Q: What does PBEsol give for the CdPbSnTe3(0 1 0) surface (space group Imm2) (d_slab = 9.4 Å)?
A: The E_vac − E_VBM is 4.29 eV.